Simulation summary

When a neutral In atom on Si's site in biaxially strained (+3.0%) clean Si(001)-(2×1) (surface supercell of 2.51 nm²) is calculated with RPBE//r2SCAN+rVV10 (remark: r2SCAN+rVV10 missed its lab check; a bare dimer is flat rather than buckled in some state; a structure isn't fully relaxed; its electronic state is in doubt; on this stretched face a flat dimer may be lower; the reference has a trapped carrier, so it depends on that one's depth), the segregation energy from the ninth atomic layer to the fourth atomic layer (between the dimer rows) (negative if favourable) is -0.41 eV.